DFT-r2SCAN run on Y3CuO5 [R-3] finished: net magnetization = 0.00 Bohr magnetons per atom
r²SCAN+rVV10 run on ScZn3AgSe5 [C2221] finished: E_form = -0.92 eV/atom